Within PBEsol ΔSCF on r²SCAN+rVV10 geometries, a surface Ta atom (bonded to 5 N, and to N of the adsorbate; 0.5 Å below the adsorbate-free surface's top heavy atom) beside intact adsorbed N2 on structurally distorted (100)-oriented cubic TaN with a bare surface (θ = 0.65 nm⁻²) (remark: its lab check passed, but had no case like this; the thin slab distorts; the surface is metastable, as it has a lower form; the slab is probably too thin, so it may be 0.4 eV off) is found to have a core-level Ta 4f7/2 binding-energy shift (relative to the substrate's own line) of -0.25 eV.